First-principles data

- reaction Ni(CH2CHCH2)(Cp)* + H* → Ni(Cp)* + CH3CHCH2* on Ni/Si-terminated NiSi(010) (axes b < a < c): rev-vdW-DF2 (remark: this method puts whole depositions too far uphill) energy change of the surface reaction, each species adsorbed on its own -1.77 eV
- rhombohedral perovskite LAO, Ar at an interstitial site (Ar_i): r2SCAN with HSE06 band edges (remark: the carriers may be the host's own; a lower state may be missing) q_max (stable charge states) 2 e, q_min (lowest stable charge state) 0.00 e
- bixbyite yttria, complex formed by a Hf substitutional on Y and a native O interstitial (Hf_Y–O_i), charge +1, on the Y site with 6 O at 2.25 to 2.33 Å, atom: Hf with 7 O at 2.10 to 2.19 Å, part of the defect: r2SCAN ΔSCF (remark: such values missed their lab check, which had only other elements; the frozen core may make Hf's shifts 10 to 20% too large) Hf 4f core-level shift with respect to Hf_Y in the +1 charge state -0.10 eV, initial-state contribution to the Hf 4f core-level shift relative to substitutional Hf on the Y site in charge state +1 -0.09 eV, final-state component of the Hf 4f CLS (vs. Hf_Y with q = +1) -0.01 eV
- monoclinic zirconium dioxide (P2_1/c, monoclinic), Ir substitutional on Zr (Ir_Zr), overall spin moment 0 μB when the defect charge is -1, 1 μB when it is -2: r²SCAN (remark: a lower electronic state was found; one charge is never the lowest (negative U); one vibration describes it poorly; from an extrapolated curve; such values missed their lab check) dimensionless Huang–Rhys coupling constant S for the defect relaxing in charge state -2 from its charge -1 geometry 88
- gallium(III) nitride, complex formed by a B substitutional on Ga and Be at an interstitial site (B_Ga–Be_i), charge +2, Cs symmetry, atom: the defect's B, with 3 N and 1 Be as neighbours: r²SCAN Einstein frequency along the stiffest axis (all other atoms fixed) 963 cm^-1, single-atom vibrational frequency along the axis of intermediate stiffness with all other atoms frozen 676 cm^-1, lowest vibrational wavenumber from the single-atom partial Hessian (all other atoms frozen) 611 cm^-1
- rutile magnesium fluoride, Pt at an interstitial site (Pt_i), chemical potentials referenced to the elemental phases: rev-vdW-DF2 with HSE06 band edges (remark: a lower state may be missing; not checked against measurements) formation energy with the Fermi level at midgap 7.35 eV, energetically most favorable charge state, Fermi level halfway between VBM and CBM 1 e
- H2PO4⁻-mediated Zr–O bond scission in the ZrO2 model cluster Zr(OH)3-OZr(OH)3 in water, pathway with the entering group first bound to the metal, at 1 M etchant with 3 more explicit waters: LC-ωPBE-D3(BJ)/SMD//B3LYP-D4 (remark: this method missed its lab check; the change with temperature is unreliable; the metal has fewer neighbors than in many solids, so may react far more easily than its film; the metal may hold too few waters; ωB97M-V's barriers on metals are below measured ones; forms with a further bridge, which can be much lower, were left out) per-bond log10 TST rate (rate in s⁻¹) for 1 M etchant at T = 80 °C 6.4, per-bond log10 TST rate (rate in s⁻¹) for 1 M etchant at T = 160 °C 7.7
- lone W adatom on the Ni-alloyed Cu(100) surface, with Ni in 25% of top-layer sites: r2SCAN+rVV10 (remark: not checked against measurements; a lower route may have been missed; functionals disagree on its spin; the added element's arrangement is assumed) hopping diffusion barrier E_hop along the lowest-barrier direction 1.253 eV
- near-interface Zn_Si in a-SiO2/a-InGaZnO4 (model 2), 5.7 Å into the amorphous SiO2 from interface 2, at a site bonded to 4 O, Fermi level at the VBM of amorphous InGaZnO4, against hcp Zn and Si: HSE06 (remark: one site in one model; a hybrid's energy for a metal is a doubtful reference; not checked against measurements) formation energy (q = -1) 10.57 eV, formation energy (q = -2) 12.58 eV
- elementary step NH3(ads) + I(ads) → NH2(ads) + HI(ads) on tetragonal MoSi2(110) (Mo/Si termination): rev-vdW-DF2 (remark: this method missed its lab check) energy barrier measured from the isolated adsorbed reactants 1.69 eV
- the reaction Co(acac)2(g) + 2 SiH3CH3(g) → CoSi2(s) + 8/5 CH2CCCCH2(g) + 4 CO(g) + 49/5 H2(g), acac: acetylacetonate: ωB97M-V with measured sublimation enthalpies and rev-vdW-DF2's formation energy of the solid (remark: this method missed its lab check) reaction enthalpy at 298 K 10.65 eV
- ordered Hf0.5Zr0.5O2 (Pc, monoclinic), complex formed by an Al substitutional on Hf and a W substitutional on Hf (Al_Hf–W_Hf), polar orthorhombic phase, Hf and Zr in alternate (001) planes, charge -2, spin 3/2, about C1 symmetry, nucleus: Zr with 7 O at 2.04 to 2.24 Å, 3.39 Å from the atom with the most spin: PBEsol on HSE06 geometries (remark: hardly checked against measurements for such a metal; the isotropic part lacks core polarization) anisotropic component (A∥ − A_iso)/2 of the ⁹¹Zr hyperfine tensor 0.29 MHz
- Cu2O bulk phase (Pn-3m), etch reaction 1/2 Cu2O(s) + HCl(g) + TMEDA(g) → CuCl(TMEDA)(g) + 0.5 H2O(g) (TMEDA = tetramethylethylenediamine): rev-vdW-DF2//r2SCAN+rVV10 (remark: only r2SCAN+rVV10 has a lab check's verdict) ΔE_overall per atom removed -0.52 eV
- decomposition of adsorbed SiBr2Cl to adsorbed SiBrCl and adsorbed Br on silicon-terminated HfSi(210) (indexed with b < c < a): r2SCAN+rVV10//rev-vdW-DF2 (remark: not checked against measurements) energy change of the surface reaction, each species adsorbed on its own -0.30 eV
- bare rutile SnO2(110), Mo atom (in F5Mo; bonded to 5 F, and to O of the surface) of reacted MoF6 (split into F5Mo (on O and Sn) and F (on Sn)), coverage 0.78 per nm²: HSE06 ΔSCF on r2SCAN+rVV10 geometries (remark: not checked against measurements; other products may be lower; less sure, as electrons probably drifted into a level that the hole pulls down; less sure for a transition metal in a compound) Mo 3d5/2 core-level shift with respect to Mo bound to 6 F atoms in gaseous MoF6 -2.92 eV
- single Pd adatom at an A step (with a square microfacet) of Ni(111): r2SCAN+rVV10 adsorption energy difference between the foot of the step and the terrace (step minus terrace, negative if the step is favored) -1.027 eV
- trigonal ditantalum nitride (P-31m, trigonal), C at an interstitial site (C_i), another low site, C next to 6 Ta, host N displaced off the lattice sites, 2.14 Å from the nearest ideal Ta site: r²SCAN C LVM energy (lowest of 3 modes, fixed host) 82 meV, intermediate ħω of the three localized C modes in a rigid host lattice 84 meV, highest vibrational mode energy ħω of C (host atoms fixed) 84 meV
- 0.25 ML O(hcp)/Ru(0001)-(2×2), C atom (bonded to 3 H and N) of intact adsorbed HNEtMe, adsorbed at a surface density of 0.99 × 10¹⁴ per cm²: r2SCAN ΔSCF on r2SCAN+rVV10 geometries (remark: its lab check passed, but had no case like this) C 1s core-level binding energy relative to E_F (calibrated against one experimental peak) 285.42 eV
- bare (101) surface of anatase TiO2, C atom (bonded to 3 H and C; one of 2 alike) of intact adsorbed acetone, adsorbed at a surface density of 0.86 × 10¹⁴ per cm²: PBEsol ΔSCF on r2SCAN+rVV10 geometries (remark: not checked against measurements) C 1s binding energy shift vs. C bonded to 3 H and C in gas-phase propan-2-one -0.11 eV
- Sn-doped Σ19 (116)[1-10] symmetric tilt grain boundary of bcc Mo, on Mo sites, solute coverage 3.27 atoms/nm²: PBEsol + Landauer transport (remark: the same calculation in r2SCAN missed its lab check on pure metals' clean boundaries; the solute changed the boundary's structure; may not be converged) change in specific resistance relative to the clean grain boundary 0.22 fΩ m², specific resistance 1.04 fΩ m², mean electron reflection probability 57.0 %, G/A (Landauer) 0.5481 ×10¹⁵ S/m²
- amorphous Ga-Zn oxide (Ga:Zn = 1:1), Ga atom (bonded to 5 O; 3.54 Å from the defect) at interstitial H (charge +1; as a hydroxyl; nearest metals Ga at 2.4 Å, Zn at 2.4 Å, Ga at 2.7 Å, Ga at 2.7 Å and Zn at 2.9 Å): r²SCAN (remark: not checked against measurements; a learned potential made the glass; includes a lasting rearrangement of the glass; without the cell's charged background, about 0.2 eV higher per unit of positive charge; with the core hole its sign may differ) initial-state Ga 1s core-level shift (CLS) from the mean Ga binding energy in the defect-free film 0.23 eV, initial-state ΔBE(Ga 1s) vs. the same atom without the defect 0.03 eV
- bare Ta(110), C atom (bonded to 3 H and Si; one of 3 alike) of intact adsorbed SiMe3Cl, coverage 0.81 per nm²: RPBE ΔSCF on r2SCAN+rVV10 geometries (remark: not checked against measurements; at best metastable, as a reacted form is lower; the hole is probably overscreened in this small cell; a charge-transfer final state, so the main line may lie higher) BE(C 1s) + Φ(adsorbate-free surface) − BE(C 1s, C bonded to 3 H and Si in SiMe3Cl gas) -0.36 eV
- reaction IrCl(CO)3* → Ir(CO)3* + Cl* on Si-terminated IrSi(011) (axes b < a < c) precovered with 7.6 CH3 per nm², simulation cell of 1.57 nm² in the surface plane: harmonic transition-state theory on r2SCAN+rVV10//rev-vdW-DF2 (remark: the same calculation in rev-vdW-DF2 missed its lab check on clean surfaces' barriers; an adsorbed state may be short-lived; the saddle has no imaginary mode on a rigid slab; the surface itself rearranges; the layer rearranges into a higher form than its reference, and a lower one may exist; may be too fast, as any rise to the separated fragments isn't counted) log10 of the rate constant of the forward reaction in s⁻¹ at 200 °C 1.9, log10 of the rate constant of the forward reaction in s⁻¹ at 300 °C 3.0, log10 of the rate constant of the forward reaction in s⁻¹ at 400 °C 3.8
- HfF4 surface with (100) orientation, reaction Hf* + 4 F* + 2 CH3CN(g) → Hf vacancy + HfF4(CH3CN)2(g) at a top Hf atom (originally bonded to 6 F), lateral cell area of 1.52 nm²: rev-vdW-DF2//r2SCAN+rVV10 (remark: not checked against measurements) ΔE_overall per atom removed 1.51 eV